Calculated properties

PBEsol gives Ge1 N1 Ni3 (Cmcm) a formation energy from the elements of -0.1 eV/atom.
PBEsol predicts that RbPbCl3 (rubidium lead trichloride) (Pnma) has a formation energy from the elements of -1.5 eV/atom.
r2SCAN predicts that Ca1 Pd3 S4 (Pm-3n) has a formation energy from the elements of -0.9 eV/atom.
r²SCAN+rVV10 predicts that Ir1 O6 Y3 (R-3) has a formation energy from the elements of -3.1 eV/atom.
r²SCAN+rVV10 predicts that F2 Hf1 N8 Y8 (R-3m) has a formation energy from the elements of -2.3 eV/atom.
r²SCAN+U predicts that Cu2TiO3 (Pccm) has a formation energy from the elements of -1.9 eV/atom.
r2SCAN gives B1 C1 La2 (C2/m) a formation energy from the elements of -0.4 eV/atom.
r²SCAN+rVV10 predicts that Cs1 N3 O2 Sc4 (P63/mmc) has a formation energy from the elements of -2.5 eV/atom.
r²SCAN+rVV10 gives In31 Ir1 Sb32 (C2) a formation energy from the elements of -0.2 eV/atom.
r2SCAN predicts that C1 Cu1 Ni1 (P-3m1) has a formation energy from the elements of 0.2 eV/atom.
r2SCAN predicts that Cu4Ge (I4/m) has a formation energy from the elements of 0.0 eV/atom.
r²SCAN+rVV10 predicts that Sn1 Te24 Zn23 (P-4m2) has a formation energy from the elements of -0.5 eV/atom.
Measurements on AgI (P63mc) find a formation enthalpy of -14.9 kcal/mol (hexagonal). r²SCAN+rVV10 gives beta-silver iodide a formation energy from the elements of -0.2 eV/atom.
When Ni1 Sn1 (phase not stated) is measured, the formation enthalpy is -62.7 kJ/mol (298 K). r2SCAN gives Ni1 Sn1 (P6/mmm) a formation energy from the elements of -0.2 eV/atom.
r2SCAN gives Na2Ta6C7 (R-3m) a formation energy from the elements of -0.4 eV/atom.
r2SCAN predicts that Mn1 O3 V2 (C2/m) has a formation energy from the elements of -2.1 eV/atom.
r2SCAN gives Ba1 Ge2 N2 Pt2 Sc4 Sr1 Th2 (Pmma) a formation energy from the elements of -1.2 eV/atom.
r2SCAN gives As1 Ca2 Cd2 Ge2 La1 O12 (I41/acd) a formation energy from the elements of -2.3 eV/atom.
r2SCAN gives Hf2 Ir2 Lu1 Ru2 Ti1 (R-3m) a formation energy from the elements of -0.9 eV/atom.
HSE06 gives Cu1 Gd1 K1 O6 W1 (P1) a formation energy from the elements of -2.2 eV/atom.
r2SCAN predicts that Co2 Os1 Sb1 Sc12 Si2 (Immm) has a formation energy from the elements of -0.5 eV/atom.
r²SCAN+rVV10 gives S2 Ta9 (I4/mmm) a formation energy from the elements of -0.4 eV/atom.
r²SCAN+D4 gives Au5 Bi2 Sb4 (P-3m1) a formation energy from the elements of 0.0 eV/atom.
r2SCAN predicts that Al1 Ni2 Sc1 (Fm-3m) has a formation energy from the elements of -0.6 eV/atom.
r2SCAN predicts that As4 Rh7 Ru1 (P-43m) has a formation energy from the elements of -0.5 eV/atom.
HSE06 gives O3 Pd1 Zn1 (R-3) a formation energy from the elements of -0.8 eV/atom.
r2SCAN gives Mo2 Sb1 Ta1 (P4/nmm) a formation energy from the elements of 0.0 eV/atom.
r2SCAN gives Ca2 Cs3 F7 (I4/mmm) a formation energy from the elements of -3.6 eV/atom.
Experimentally, Na2WO4 (Fd-3m) has a formation enthalpy of -1544.7 kJ/mol, or -2.2872 eV/atom (single crystal, 298.15 K, solution calorimetry). r2SCAN predicts that spinel sodium tungstate has a formation energy from the elements of -2.3 eV/atom.
r2SCAN gives PbSi31 (I-43m) a formation energy from the elements of 0.0 eV/atom.
r2SCAN predicts that C5 Nb1 Zr4 (I4/m) has a formation energy from the elements of -0.9 eV/atom.
r²SCAN+rVV10 gives Al2 Mg2 Na1 Sb1 Te4 (Cm) a formation energy from the elements of -0.7 eV/atom.